Calculated properties

BiIn2Sb in P4mm, +2.4% biaxial strain in the (110) plane, other dimensions held; revTPSS (remark: doubtful); density of states within about 0.2 eV of the Fermi energy 0.329 states/eV per atom
Si2TaTi in Cmmm; DFT (r2SCAN) (remark: doubtful); density of states within about 0.2 eV of the Fermi energy 0.488 states/eV per atom
LaFe3B4O12 in R32, -0.75% biaxial strain in the (0001) plane; DFT-PBEsol (remark: not the ground state); net spin moment 0.75 μB/atom
CsOSeTi in Pmm2; MACE-MPA-0 (machine-learned potential) (remark: doubtful: it relaxed to a cell whose proportions differ from the given one's by over 8%); formation energy per atom -1.61 eV atom⁻¹
O4RuSr2 in Fmmm; DFT (r2SCAN); ρ_calc 5.926 g/cm^3; nearest-neighbor distance averaged over all atoms 2.119 Å; a 5.453 Å; unit-cell edge length b 5.454 Å; unit-cell edge length c 12.82 Å; Ru-site bond length averaged over the 6 nearest neighbours 1.979 Å; vs experimental value: O4RuSr2 (K2NiF4 type, I4/mmm): density = 5.911 g/cm³
GaAl2P3 in P3m1, -1.5% biaxial strain in the (11-20) plane; DFT (LDA); average electron effective mass 0.34 mₑ
S2Zr, free-standing 2D crystal, +1.5% uniaxial strain along a shortest lattice vector, other dimensions held; DFT (LDA); ionization potential 6.57 eV
ordered Ta0.5Nb0.5C in P4/mmm; DFT-PBE; ρ_calc 11.00 g/cm^3; nearest-neighbor distance averaged over all atoms 2.240 Å; a 3.168 Å; unit-cell edge length c 4.481 Å; Nb-site bond length averaged over the 6 nearest neighbours 2.240 Å
GaN2Y in P3m1; DFT-PBEsol (remark: doubtful); direction-averaged hole mass mh (harmonic mean) 1.643 mₑ
Se8VWZr2, free-standing 2D crystal, on the lattice of Zr2VWS8; DFT-PBE (remark: doubtful); largest on-site spin moment 1.585 Bohr magnetons
Co4CuTa2Ti3 in P4mm, on the lattice of Ti3Ta2Ru4Cu; RPBE; density of states within about 0.2 eV of the Fermi energy 0.887 states/eV per atom; electron spin polarization in an energy window around EF 40.87 %; largest on-site spin moment 1.316 Bohr magnetons
Ga2In2SSe3 in P3m1; hybrid DFT (HSE06); calculated energy band gap 1.39 eV
Lu2Bi2AsCl in P3m1; r2SCAN+D3(BJ); density of states within about 0.4 eV of the Fermi energy 0.601 states/eV per atom
B1 CSi; rSCAN (remark: doubtful: it includes the strain energy of another functional's geometry); total energy with respect to the P3m1 structure -77.33 meV per atom
Cd3S5SeZn3 in Pmm2, at 4 GPa; DFT-PBEsol; a 3.632 Å; unit-cell edge length b 5.233 Å; unit-cell edge length c 11.04 Å; ρ_calc 6.117 g/cm^3; nearest-neighbor distance averaged over all atoms 2.520 Å; shortest Se nearest-neighbour distance 2.616 Å
Hf2KLaO6 in Amm2; AM05; average electron effective mass 0.58 mₑ
C5Ti4W in R-3m, +3.6% uniaxial strain along [0001]; GFN1-xTB (tight binding); V/N 9.7 Å³ per atom
Hf2Ni2Sn in P4/mbm, +1% uniaxial strain along [001], other dimensions held; DFT-PBE; density of states within about 0.2 eV of the Fermi energy 0.437 states/eV per atom; energy relative to the unstrained structure 0.961 meV per atom; axial stress under uniaxial loading (tensile positive) 1.882 GPa
CdI2-type HfSe2; DFT (LDA); elastic tensor component C33 51.63 GPa; elastic tensor component C44 15.04 GPa; Poisson's ratio (Voigt–Reuss–Hill average) 0.205
TiPt2NiSi4 in Pm; MACE-MPA-0 (machine-learned potential); G_Hill 56.86 GPa; Young's modulus (Voigt–Reuss–Hill average) 152.1 GPa; Poisson's ratio (Voigt–Reuss–Hill average) 0.337; longitudinal acoustic velocity (polycrystalline average) 5.167 km s⁻¹; transverse acoustic velocity vT in polycrystalline form 2.561 km s⁻¹; elastic Debye temperature θD 350.3 K
CoZnO2 in Cm, -2.25% biaxial strain in the (001) plane, other dimensions held; DFT-PBEsol; nearest-neighbor distance averaged over all atoms 1.901 Å; shortest O nearest-neighbour distance 1.877 Å; maximum first-shell O–neighbour separation r_max 1.953 Å
PbSSeSn in P4/mmm; DFT (LDA); formation energy per atom -0.51 eV atom⁻¹
C2GeSi2Sn in Cm, +1.5% uniaxial strain along [010], other dimensions held; DFT-PBEsol; density of states within about 0.2 eV of the Fermi energy 0.099 states/eV per atom; energy relative to the unstrained structure 1.898 meV per atom; axial stress under uniaxial loading (tensile positive) 2.859 GPa
ordered In0.5Ga0.5S in P-6m2, +0.75% biaxial strain in the (0001) plane; HSE06@PBE; calculated energy band gap 1.66 eV